FeNi (Cmmm), Cu-on-Fe substitution (site 1 of 2), 1 out of 18
functional: GGA-PBE
cell parameter a: 3.573 Å
b: 10.77 Å
c-axis length: 3.543 Å
⟨dNN⟩ (dopant site, 12-fold coordination): 2.530 Å
change in cell volume per atom: 0.025 %

Al2NP (R3m), (11-20) surface, 6.9 Å film
functional: HSE
ionization energy: 5.8 eV

Cd5S3SeTe(11-20) (R3m), 8.5 Å thick film
functional: GGA-PBE
EA: 3.9 eV

Sn4TeSSe2, atomically thin sheet
functional: HSE06@PBE
EA: 3.2 eV

PdFe(10-10) (P6_3/mmc), 9.3 Å thick film
functional: r2SCAN+rVV10
vacuum work function: 4.8 eV

LiH2N (C2)
functional: optB88-vdW
computed largest Eg near the Fermi energy: 3.243 eV
computed energy gap between occupied and unoccupied states: 3.243 eV

V3GeN (Cmcm)
functional: GGA-PBEsol
computed band gap: 0.0 eV

MnP-type PtGe(100) (Pnma), 5.7 Å thick film
functional: GGA-PBE
near-Fermi-level density of states (DOS, window half-width ≈ 0.2 eV): 0.602 states/eV per atom

WVSi4 (Cmmm)
functional: DFT-LDA
remark: doubtful: it includes the strain energy of another functional's geometry
ΔEf: -0.5 eV per atom

ferroelectric orthorhombic ZrO2(100), 8.0 Å thick film
functional: AM05
remark: doubtful: it includes the strain energy of another functional's geometry
specific surface energy: 1.3 J m⁻²
observed: ZrO2 (monoclinic, P21/c): mean surface energy = 3.4 J/m² (surface enthalpy, anhydrous surface, averaged over facets, calorimetry on nanoparticles)

Al2Se3 (R3), neutral Al interstitial, 40-atom cell
functional: r²SCAN
largest on-site spin moment: 0.037 μ_B

GaP (I-4m2), neutral P interstitial, (001)-oriented, in-plane biaxial strain of +1.2%, supercell size 32 atoms
functional: GGA-PBE
computed largest Eg near the Fermi energy: 0.883 eV
computed energy gap between occupied and unoccupied states: 0.000 eV
observed: undoped GaP (zincblende, F-43m): band gap = 2.25 eV (indirect)

AlN, (11-20) film, about 8 Å thick, with Ga for the outermost Al
functional: GGA-PBE
EA: 3.6 eV

Al4Te2SeS, atomically thin sheet
functional: HSE06@PBE
computed band gap: 2.1 eV

SnCdO3 (R32)
functional: GGA-PBE
ΔEf: -1.4 eV per atom

ZnHg2SeTe2(100) (Imm2), 8.8 Å thick film
functional: PBE+D3(BJ)
EA: 4.3 eV